hybrid DFT (HSE06) run on Cd2Si2As3P in C2, No. 5 finished: V/N = 23.2 Å³/atom